the gas-phase oxidative addition Mo(CO)5 + Si2H6 → Mo(SiH3)2(CO)5 was studied in PBE0-D3(BJ)//ωB97X-D3(BJ) (remark: the same calculation in ωB97M-V missed its lab check on transition metals' reaction enthalpies; the bond is only partly broken in the product), where its reaction enthalpy at 298 K equals -66.1 kJ/mol.